First-principles data

At the EAM (force field) level, W6Ta (No. 69) (-1% isotropic strain within the (010) plane) shows a total energy per atom referenced to zero strain of 5.426 meV/atom and a half-trace of the in-plane stress tensor (compression negative) of -5.507 GPa.
At the PET-OMAD-S (machine-learned potential) level, Al12MoWTa2 (No. 47) ([001]–[010] shear strain: +3%) shows a total energy per atom referenced to zero strain of 3.826 meV/atom and a shear stress σ_s of 2.659 GPa.
According to rigid-ion Morse (force field), ordered Mg0.5Zn0.5O (No. 166) (-1.5% isotropic strain within the (0001) plane) has a total energy per atom referenced to zero strain of 5.016 meV/atom and a half-trace of the in-plane stress tensor (compression negative) of -5.919 GPa.
At the PBEsol+U level, MgZnSe2 (P3m1) (+1% uniaxial strain along [1-100]) shows a total energy per atom referenced to zero strain of 0.423 meV/atom and a uniaxial stress (tension positive) of 0.555 GPa.
At the MACE-MPA-0 (machine-learned potential) level, KCoF3 (potassium trifluorocobaltate(II)) (No. 123) (uniaxial [110] strain of +1.6%, laterally clamped) shows a total energy per atom referenced to zero strain of 1.023 meV/atom and a uniaxial stress (tension positive) of 1.422 GPa.
According to MACE-MPA-0 (machine-learned potential), VNb4N5 (No. 139) (+2% isotropic strain within the (100) plane) has a total energy per atom referenced to zero strain of 8.154 meV/atom and a half-trace of the in-plane stress tensor (compression negative) of 6.171 GPa.
At the Stillinger-Weber (force field) level, Hg4Se3S (P-43m) (+2.4% biaxial strain in the (001) plane) shows a total energy per atom referenced to zero strain of 6.223 meV/atom and a half-trace of the in-plane stress tensor (compression negative) of 1.495 GPa.
At the DFT (r2SCAN) level, Ta2LiKO6 (No. 146) (+0.75% isotropic strain within the (0001) plane) shows a total energy per atom referenced to zero strain of 0.702 meV/atom and a half-trace of the in-plane stress tensor (compression negative) of 1.278 GPa.
At the rigid-ion Morse (force field) level, ZnMg5O6 (No. 12) (+2.4% isotropic strain within the (001) plane) shows a total energy per atom referenced to zero strain of 10.27 meV/atom and a half-trace of the in-plane stress tensor (compression negative) of 6.839 GPa.
At the PET-OMat-S (machine-learned potential) level, MnNiTi2O6 (R3) (+3.38% shear strain between [11-20] and [0001]) shows a total energy per atom referenced to zero strain of 2.473 meV/atom and a shear stress σ_s of 2.138 GPa.
According to DFT-PBE, ordered Sn0.5Ge0.5Te (No. 6) (+3% equibiaxial strain in (001), other strain components zero) has a total energy per atom referenced to zero strain of 13.04 meV/atom and a half-trace of the in-plane stress tensor (compression negative) of 2.059 GPa.
At the PBE+D3(BJ) level, Zn2NCl (P3m1) (-1% biaxial strain in the (0001) plane) shows a total energy per atom referenced to zero strain of 2.129 meV/atom and a half-trace of the in-plane stress tensor (compression negative) of -2.023 GPa.
At the SevenNet-0 (machine-learned potential) level, VCaSrO4 (No. 107) (-2.4% [001] uniaxial strain) shows a total energy per atom referenced to zero strain of 1.398 meV/atom and a uniaxial stress (tension positive) of -0.178 GPa.
According to MEAM (force field), L12 Pd3Fe (Pm-3m) (+1.2% biaxial strain in the (001) plane) has a total energy per atom referenced to zero strain of 1.797 meV/atom and a half-trace of the in-plane stress tensor (compression negative) of 1.640 GPa.
According to PBE+D3(BJ), Al2Se3 (dialuminum triselenide) (No. 164) (+1.6% [1-100] uniaxial strain) has a total energy per atom referenced to zero strain of 1.969 meV/atom and a uniaxial stress (tension positive) of 1.872 GPa.
At the PET-OMat-S (machine-learned potential) level, Ru9Mo (No. 187) (-1% isotropic strain within the (0001) plane) shows a total energy per atom referenced to zero strain of 5.346 meV/atom and a half-trace of the in-plane stress tensor (compression negative) of -6.276 GPa.
At the GFN1-xTB (tight binding) level, ordered Si0.5Ge0.5 (No. 156) (-0.5% [1-100] uniaxial strain) shows a total energy per atom referenced to zero strain of 0.201 meV/atom and a uniaxial stress (tension positive) of -0.555 GPa.
According to SevenNet-0 (machine-learned potential), rock-salt LiCl (Fm-3m) (+2% biaxial strain in the (111) plane) has a total energy per atom referenced to zero strain of 3.326 meV/atom and a half-trace of the in-plane stress tensor (compression negative) of 1.508 GPa.
At the CHGNet 0.3.0 (machine-learned potential) level, a 2D form of Sb2Te3 (diantimony tritelluride) (+3% in-plane biaxial strain) shows a total energy per atom referenced to zero strain of 3.083 meV/atom and an average in-plane stress (tensile positive) of 0.403 N/m.
According to MACE-MPA-0 (machine-learned potential), Fe3C2 (No. 139) (+1.5% equibiaxial strain in (001), other strain components zero) has a total energy per atom referenced to zero strain of 5.637 meV/atom and a half-trace of the in-plane stress tensor (compression negative) of 6.362 GPa.
According to EAM (force field), eta2-CuAl (+2.4% isotropic strain within the (100) plane) has a total energy per atom referenced to zero strain of 9.870 meV/atom and a half-trace of the in-plane stress tensor (compression negative) of 4.488 GPa.
According to rev-vdW-DF2, HfSSe (No. 156) (-1.5% [1-100] uniaxial strain) has a total energy per atom referenced to zero strain of 2.161 meV/atom and a uniaxial stress (tension positive) of -2.006 GPa.
According to PET-OMat-S (machine-learned potential), AlBN2 (No. 156) (-3% isotropic strain within the (0001) plane) has a total energy per atom referenced to zero strain of 30.04 meV/atom and a half-trace of the in-plane stress tensor (compression negative) of -20.52 GPa.
At the PET-MAD-S 1.6 (machine-learned potential) level, CuMgP (No. 62) ([100]–[001] shear strain: +1.5%) shows a total energy per atom referenced to zero strain of 0.513 meV/atom and a shear stress σ_s of 0.771 GPa.
According to MACE-MPA-0+D3(BJ) (machine-learned potential), ordered In0.75Ga0.25P (No. 215) (uniaxial [110] strain of -3%, laterally clamped) has a total energy per atom referenced to zero strain of 9.085 meV/atom and a uniaxial stress (tension positive) of -4.075 GPa.
According to rev-vdW-DF2, hexagonal boron nitride (uniaxial [1-100] strain of +3%, laterally clamped) has a total energy per atom referenced to zero strain of 20.84 meV/atom and a uniaxial stress (tension positive) of 24.63 GPa.
According to PET-OMAD-S (machine-learned potential), InSc6YN8 (No. 12) (+1.5% isotropic strain within the (001) plane) has a total energy per atom referenced to zero strain of 6.546 meV/atom and a half-trace of the in-plane stress tensor (compression negative) of 5.769 GPa.
According to DFT-PBEsol, AlGa5In2N8 (No. 8) (+4.5% isotropic strain within the (100) plane) has a total energy per atom referenced to zero strain of 50.48 meV/atom and a half-trace of the in-plane stress tensor (compression negative) of 13.80 GPa.
According to DFT-PBEsol, PbTl4Te3 (No. 140) (+2.25% isotropic strain within the (001) plane) has a total energy per atom referenced to zero strain of 5.142 meV/atom and a half-trace of the in-plane stress tensor (compression negative) of 1.293 GPa.
According to MEAM (force field), 2H-aluminium nitride (-0.8% isotropic strain within the (10-10) plane) has a total energy per atom referenced to zero strain of 1.256 meV/atom and a half-trace of the in-plane stress tensor (compression negative) of -2.400 GPa.
At the DFT-PBEsol level, zinc-blende GaN (F-43m) (-2.4% biaxial strain in the (110) plane) shows a total energy per atom referenced to zero strain of 17.23 meV/atom and a half-trace of the in-plane stress tensor (compression negative) of -10.18 GPa.
At the r²SCAN+D3(BJ) level, ordered AlP0.5As0.5 (No. 160) (-0.5% [1-100] uniaxial strain) shows a total energy per atom referenced to zero strain of 0.220 meV/atom and a uniaxial stress (tension positive) of -0.645 GPa.